compound; case; method; remark; result
amorphous InGaZnO4 (cooled at 270 K/ps); "O atom (bonded to 1 In and 2 Ga; 1.62 Å from the defect) at interstitial H (charge -1; as a hydroxyl; nearest metals Zn at 2.5 Å, Ga at 2.6 Å, Zn at 2.6 Å, Ga at 2.8 Å and In at 2.8 Å)"; r²SCAN; "such values missed their lab check; a learned potential made the glass; it may ionize in a larger cell; metals trap two of the electrons, and in HSE06 such forms are almost never as stable as charge +1"; "¹⁷O quadrupole coupling C_Q (eQV_zz/h) 3.64 MHz; asymmetry parameter of the nuclear quadrupole interaction 0.59"
amorphous mixed oxide of indium, gallium and zinc in the atomic proportions 2:1:1; "O atom (bonded to 4 In; 3.58 Å from the defect) at an O vacancy (charge +2; the missing O was bonded to 1 In and 2 Ga; nearest metals In at 2.1 Å, Ga at 2.6 Å, Ga at 2.7 Å, Zn at 3.2 Å and In at 3.3 Å)"; HSE06 on r²SCAN geometries; "such values missed their lab check; a learned potential made the glass"; ¹⁷O quadrupole coupling C_Q (eQV_zz/h) -2.53 MHz